DFT results

bare W(110) surface, reaction [C2H5O]* + Mo(CO)6 → [C2H5O]Mo(CO)5* + CO at a full inhibitor layer of ethanol (bound by EtOH → C2H5O* + ½ H2; 6.7 per nm²), less one molecule per cell,, 10 Pa gas pressure, 1.48 nm² cell by transition-state theory on optB88-vdW//r2SCAN+rVV10 (remark: not checked against measurements; from a constrained structure, not a true saddle; the final products' energy is unknown; the reference layer relaxed to a lower form; with estimated vibrations) → log10(r_net / s⁻¹) per site at 150 °C, competing reactions neglected -46.9, log10(r_net / s⁻¹) per site at 250 °C, competing reactions neglected -38.4, log10(r_net / s⁻¹) per site at 350 °C, competing reactions neglected -32.6
amorphous SiO2 with 4.1 OH per 100 Å² of surface, reaction O-H* + Ru(acac)3 → O-Ru(acac)2* + Hacac (Ru(acac)3 = tris(acetylacetonato)ruthenium) at a full inhibitor layer of acetic acid (bound by AcOH + OH* → C2H3O2* + H2O; 3.4 per nm²), less one molecule per cell,, 10 Pa gas pressure, 1.45 nm² cell by transition-state theory on r2SCAN+rVV10 (remark: not checked against measurements; crowded by its periodic images; from a constrained structure, not a true saddle; one patch of a glass that a learned potential made; the slab has a lower form; the top may be a constrained point on the way into the layer; with estimated vibrations) → log10(r_net / s⁻¹) per site at 150 °C, competing reactions neglected -12.3, log10(r_net / s⁻¹) per site at 250 °C, competing reactions neglected -10.9, log10(r_net / s⁻¹) per site at 350 °C, competing reactions neglected -9.9
bare WC(0001), ending in W, reaction Ru(EtCp)2 → C14H17Ru* + H* (by C-H scission; Ru(EtCp)2 = bis(ethylcyclopentadienyl)ruthenium), 0.88 nm² cell, gas at 10 Pa by transition-state theory on rev-vdW-DF2//r2SCAN+rVV10 (remark: this method missed its lab check on sticking probabilities; crowded by its periodic images; the adsorbed molecule has a nearly broken bond) → log10(r_net / s⁻¹) per site at 150 °C, competing reactions neglected 4.2, log10(r_net / s⁻¹) per site at 250 °C, competing reactions neglected 4.1, log10(r_net / s⁻¹) per site at 350 °C, competing reactions neglected 4.1, log10(r_net / s⁻¹) per site at 450 °C, competing reactions neglected 4.1
non-crystalline Si3N4 with 4.3 surface NH2 and 4.3 surface NH per square nanometer, reaction [C5HF6O2]* + MoO2Cl2 → Cl* + [C5HF6O2]MoO2Cl at a full inhibitor layer of hexafluoroacetylacetone (enol) (bound by Hhfac + NH2* → C5HO2F6* + NH3; 1.7 per nm²), less one molecule per cell,, 10 Pa gas pressure, 1.16 nm² cell by transition-state theory on optB88-vdW//r2SCAN+rVV10 (remark: not checked against measurements; its edge-sharing tetrahedra may be unusually reactive; one patch of a glass that a learned potential made; the slab has a lower form; with estimated vibrations) → log10(r_net / s⁻¹) per site at 250 °C, competing reactions neglected -13.0, log10(r_net / s⁻¹) per site at 400 °C, competing reactions neglected -10.2, log10(r_net / s⁻¹) per site at 550 °C, competing reactions neglected -8.3
bare Ru(0001) surface, reaction Ru(EtCp)2 → C14H17Ru* + H* (by C-H scission; Ru(EtCp)2 = bis(ethylcyclopentadienyl)ruthenium) at a full inhibitor layer of hexamethyldisilazane (bound by SiMe3(NHSiMe3) → Si2C6H18N* + ½ H2; 1.9 per nm²), less one molecule per cell,, 10 Pa gas pressure, 1.57 nm² cell by transition-state theory on optB88-vdW//r2SCAN+rVV10 (remark: not checked against measurements; a higher saddle may lie on the way; assumes that the H is carried off; other bonds change too; with estimated vibrations) → log10(r_net / s⁻¹) per site at 150 °C, competing reactions neglected 4.2, log10(r_net / s⁻¹) per site at 250 °C, competing reactions neglected 4.1, log10(r_net / s⁻¹) per site at 350 °C, competing reactions neglected 4.1
amorphous HfO2 with 6.7 OH per 100 Å² of surface, reaction MoF6 → MoF5* + F* (with one of the surface's O pulled off it and onto the Mo in the product's settled form), 10 Pa gas pressure, 1.19 nm² cell by transition-state theory on r2SCAN+rVV10 (remark: this method missed its lab check on sticking probabilities; a higher saddle may lie on the way; includes a rearrangement of the surface; one patch of a glass that a learned potential made; other bonds change too) → log10(r_net / s⁻¹) per site at 150 °C, competing reactions neglected 4.2, log10(r_net / s⁻¹) per site at 250 °C, competing reactions neglected 4.2, log10(r_net / s⁻¹) per site at 350 °C, competing reactions neglected 4.1, log10(r_net / s⁻¹) per site at 450 °C, competing reactions neglected 4.1
pristine amorphous Al2O3, reaction MoCl5 → MoCl4* + Cl* at a full inhibitor layer of (dimethylamino)trimethylsilane (bound by SiMe3(NMe2) → SiC4H12N* + CH3*; 0.9 per nm²), 10 Pa gas pressure, 1.11 nm² cell by transition-state theory on rev-vdW-DF2//r2SCAN+rVV10 (remark: not checked against measurements; an unconfirmed saddle; one patch of a glass that a learned potential made; the product can fall back, so it assumes a further step that takes 1 s; with estimated vibrations) → log10(r_net / s⁻¹) per site at 250 °C, competing reactions neglected -2.5, log10(r_net / s⁻¹) per site at 400 °C, competing reactions neglected -5.1, log10(r_net / s⁻¹) per site at 550 °C, competing reactions neglected -6.8
bare Mo(110), reaction Mo(CO)6 → Mo(CO)6* (between the inhibitors) at a full inhibitor layer of trimethylamine (bound by NMe3 → C3H8N* + ½ H2; 3.3 per nm²), 1.54 nm² cell, gas at 10 Pa by transition-state theory on optB88-vdW//r2SCAN+rVV10 (remark: not checked against measurements; from a constrained structure, not a true saddle; the top may be a constrained point on the way into the layer; with estimated vibrations) → log10(r_net / s⁻¹) per site at 150 °C, competing reactions neglected 0.2, log10(r_net / s⁻¹) per site at 250 °C, competing reactions neglected -0.2, log10(r_net / s⁻¹) per site at 350 °C, competing reactions neglected -0.4
bare TiN(100) surface, reaction [C6H13S]* + MoCl5 → Cl* + [C6H13S]MoCl4 at a full inhibitor layer of hexanethiol (bound by HexSH → C6H13S* + ½ H2; 5.6 per nm²), 10 Pa gas pressure, 1.78 nm² cell by transition-state theory on optB88-vdW//r2SCAN+rVV10 (remark: not checked against measurements; a higher saddle may lie on the way; from a constrained structure, not a true saddle; the adsorbed precursor is ionized, so this holds only at about one per cell; with estimated vibrations) → log10(r_net / s⁻¹) per site at 250 °C, competing reactions neglected -20.6, log10(r_net / s⁻¹) per site at 400 °C, competing reactions neglected -16.4, log10(r_net / s⁻¹) per site at 550 °C, competing reactions neglected -13.7
hydroxylated monoclinic ZrO2(-111), with 4.5 bridging OH per nm², carrying the product of Mo(CO)6 → Mo(CO)5* + CO, reaction Mo(CO)5* + H2 → Mo(CO)5(H2) (which leaves the surface), 10 Pa gas pressure, 1.33 nm² cell by transition-state theory on ωB97M-V//r2SCAN+rVV10 (remark: not checked against measurements) → log10(r_net / s⁻¹) per site at 150 °C, competing reactions neglected -6.2, log10(r_net / s⁻¹) per site at 250 °C, competing reactions neglected -4.4, log10(r_net / s⁻¹) per site at 350 °C, competing reactions neglected -3.1, log10(r_net / s⁻¹) per site at 450 °C, competing reactions neglected -2.2
bare Cu(111), reaction MoCl5 → MoCl4* + Cl* at a full inhibitor layer of pyridine (bound by pyridine → C5H4N* + ½ H2; 4.7 per nm²), 1.48 nm² cell, gas at 10 Pa by transition-state theory on optB88-vdW//r2SCAN+rVV10 (remark: not checked against measurements; a product has no bond to the surface, and might desorb; each molecule is taken to wait as the bound ion; from a constrained structure, not a true saddle; the adsorbed precursor is ionized, so this holds only at about one per cell; the inhibitors move aside, over an unknown barrier; the product can fall back, so it assumes a further step that takes 1 s; the top may be a constrained point on the way into the layer; with estimated vibrations) → log10(r_net / s⁻¹) per site at 250 °C, competing reactions neglected -8.0, log10(r_net / s⁻¹) per site at 400 °C, competing reactions neglected -6.3, log10(r_net / s⁻¹) per site at 550 °C, competing reactions neglected -5.4
bare Ge(100) in the p(2×2) buckled-dimer reconstruction, reaction PCl3 → PCl2* + Cl*, 10 Pa gas pressure, 1.28 nm² cell by transition-state theory on r2SCAN+rVV10 (remark: this method missed its lab check on sticking probabilities; a by-product's leaving isn't counted; a lower path may exist; the product can fall back, so it assumes a further step that takes 1 s) → log10(r_net / s⁻¹) per site at 150 °C, competing reactions neglected 4.3, log10(r_net / s⁻¹) per site at 250 °C, competing reactions neglected 4.2, log10(r_net / s⁻¹) per site at 350 °C, competing reactions neglected 4.0, log10(r_net / s⁻¹) per site at 450 °C, competing reactions neglected 2.9